DFT results

gaseous PbOF⁺, singlet, cation of: fluorooxolead; B2GP-PLYP-D3(BJ)//ωB97X-D3(BJ) (remark: a ground state's spin is unsure); electronic energy of the triplet relative to the singlet -0.13 eV
gaseous Zr(OtBu)2, name: bis(tert-butoxo)zirconium; PBE0-D3(BJ)//ωB97X-D3(BJ); electronic energy of the triplet relative to the singlet 0.01 eV
gaseous Se(NMe2)⁺, singlet, cation of: (dimethylamido)selenium; r2SCAN-D4//ωB97X-D3(BJ); electronic energy of the triplet relative to the singlet 0.32 eV
gaseous RhBr3, name: rhodium tribromide; PBE0-D3(BJ)//ωB97X-D3(BJ) (remark: a ground state's spin is unsure); electronic energy of the triplet relative to the singlet -0.07 eV; electronic energy of the quintet relative to the singlet 0.13 eV
gaseous Cu(CO)⁻, singlet, in loosely held pieces, anion of: carbonylcopper; B2GP-PLYP-D3(BJ)//ωB97X-D3(BJ) (remark: a ground state's spin is unsure); electronic energy of the triplet relative to the singlet 0.44 eV
gaseous VI4⁺, singlet, cation of: vanadium tetraiodide; r2SCAN-D4//ωB97X-D3(BJ); electronic energy of the triplet relative to the singlet 0.94 eV
gaseous HfH2F⁻, singlet, anion of: fluorodihydridohafnium; PBE0-D3(BJ)//ωB97X-D3(BJ); electronic energy of the triplet relative to the singlet 0.15 eV
gaseous W(OH)3⁺, singlet, cation of: trihydroxotungsten; PBE0-D3(BJ)//ωB97X-D3(BJ); electronic energy of the triplet relative to the singlet 0.22 eV
gaseous WI5⁺, singlet, cation of: tungsten pentaiodide; B2GP-PLYP-D3(BJ)//ωB97X-D3(BJ) (remark: a ground state's spin is unsure; the ion may have a lower form); electronic energy of the triplet relative to the singlet 0.62 eV
gaseous Ru(O2CH)3⁻, singlet, anion of: tris(formato)ruthenium; B2GP-PLYP-D3(BJ)//ωB97X-D3(BJ); electronic energy of the triplet relative to the singlet 0.18 eV
gaseous Co(CO)3⁻, singlet, anion of: tricarbonylcobalt; B2GP-PLYP-D3(BJ)//ωB97X-D3(BJ); electronic energy of the triplet relative to the singlet 3.67 eV
gaseous Ta(O)H2⁻, singlet, anion of: dihydridooxotantalum; B2GP-PLYP-D3(BJ)//ωB97X-D3(BJ) (remark: a ground state's spin is unsure); electronic energy of the triplet relative to the singlet 0.05 eV
gaseous IrCl3Br⁺, singlet, cation of: bromotrichloroiridium; r2SCAN-D4//ωB97X-D3(BJ); electronic energy of the triplet relative to the singlet 0.40 eV
gaseous Rh(acac)2⁺, singlet, cation of: bis(acetylacetonato)rhodium; r2SCAN-D4//ωB97X-D3(BJ) (remark: a ground state's spin is unsure); electronic energy of the triplet relative to the singlet -0.16 eV
gaseous IrO2(OH), name: hydroxodioxoiridium; PBE0-D3(BJ)//ωB97X-D3(BJ); electronic energy of the triplet relative to the singlet 0.44 eV
gaseous PtO(OH)2, name: dihydroxooxoplatinum; B2GP-PLYP-D3(BJ)//ωB97X-D3(BJ); electronic energy of the triplet relative to the singlet 0.87 eV
gaseous HfEtCl, name: chloro(ethyl)hafnium; B2GP-PLYP-D3(BJ)//ωB97X-D3(BJ) (remark: the spin-orbit correction may lower a closed shell slightly too much); electronic energy of the triplet relative to the singlet 0.54 eV
gaseous MoBr5⁺, singlet, cation of: molybdenum pentabromide; PBE0-D3(BJ)//ωB97X-D3(BJ) (remark: a ground state's spin is unsure); electronic energy of the triplet relative to the singlet 0.24 eV
gaseous HfF2(NH3), name: amminedifluorohafnium; r2SCAN-D4//ωB97X-D3(BJ) (remark: the spin-orbit correction may lower a closed shell slightly too much); electronic energy of the triplet relative to the singlet 0.39 eV
gaseous Mo(NtBu)2Me⁻, singlet, anion of: bis(tert-butylimido)(methyl)molybdenum; r2SCAN-D4//ωB97X-D3(BJ) (remark: a ground state's spin is unsure); electronic energy of the triplet relative to the singlet 0.01 eV
gaseous Ru(NH2)3⁻, singlet, anion of: triamidoruthenium; B2GP-PLYP-D3(BJ)//ωB97X-D3(BJ); electronic energy of the triplet relative to the singlet 0.83 eV
gaseous ScMe, name: methylscandium; ωB97M-V//ωB97X-D3(BJ) (remark: spin-contaminated); electronic energy of the triplet relative to the singlet 0.29 eV
gaseous Mo(CO)2(NH3), name: amminedicarbonylmolybdenum; ωB97M-V//ωB97X-D3(BJ) (remark: a ground state's spin is unsure); electronic energy of the triplet relative to the singlet 0.03 eV
gaseous HfCp2(OMe)⁻, singlet, anion of: bis(cyclopentadienyl)(methoxo)hafnium; PBE0-D3(BJ)//ωB97X-D3(BJ) (remark: more diffuse functions might bind the anion more; the ion is at best metastable); electronic energy of the triplet relative to the singlet 0.34 eV
gaseous CClI, name: chloroiodomethylene; B2GP-PLYP-D3(BJ)//ωB97X-D3(BJ); electronic energy of the triplet relative to the singlet 0.49 eV
gaseous MoCl4(NMe2)⁺, singlet, cation of: tetrachloro(dimethylamido)molybdenum; r2SCAN-D4//ωB97X-D3(BJ); electronic energy of the triplet relative to the singlet 0.50 eV
gaseous ReO2Cl, name: chlorodioxorhenium; B2GP-PLYP-D3(BJ)//ωB97X-D3(BJ); electronic energy of the triplet relative to the singlet 0.48 eV
gaseous WMe5⁺, singlet, cation of: pentamethyltungsten; B2GP-PLYP-D3(BJ)//ωB97X-D3(BJ); electronic energy of the triplet relative to the singlet 0.72 eV
gaseous TiCp(OMe)2⁻, singlet, anion of: (cyclopentadienyl)dimethoxotitanium; ωB97M-V//ωB97X-D3(BJ) (remark: a ground state's spin is unsure; more diffuse functions might bind the anion more; the ion is at best metastable); electronic energy of the triplet relative to the singlet 0.00 eV
gaseous Zr(NH2)(NMe2)2⁻, singlet, anion of: amidobis(dimethylamido)zirconium; B2GP-PLYP-D3(BJ)//ωB97X-D3(BJ); electronic energy of the triplet relative to the singlet 0.70 eV
gaseous WH2Cl3⁺, singlet, cation of: trichlorodihydridotungsten; r2SCAN-D4//ωB97X-D3(BJ); electronic energy of the triplet relative to the singlet 0.54 eV
gaseous IrOBr2⁺, singlet, cation of: dibromooxoiridium; r2SCAN-D4//ωB97X-D3(BJ); electronic energy of the triplet relative to the singlet 0.07 eV